At the hybrid DFT (HSE06) level, CuIr$_{2}$Pt in P4/mmm shows an elastic stiffness c44 of 163.5 GPa, a Poisson's ratio (Voigt–Reuss–Hill average) of 0.314, a polycrystalline longitudinal elastic wave velocity v$_{l}$ of 4.710 km s⁻¹, a polycrystalline shear wave velocity of 2.455 km s⁻¹ and a θ$_{D}$ from elastic constants of 341.1 K.

According to SevenNet-l3i5 (machine-learned potential), Al$_{3}$CuTi$_{4}$ in P3m1 has an elastic stiffness c44 of 32.04 GPa, a Poisson's ratio (Voigt–Reuss–Hill average) of 0.414, a polycrystalline longitudinal elastic wave velocity v$_{l}$ of 5.436 km s⁻¹, a polycrystalline shear wave velocity of 2.084 km s⁻¹ and a θ$_{D}$ from elastic constants of 277.4 K.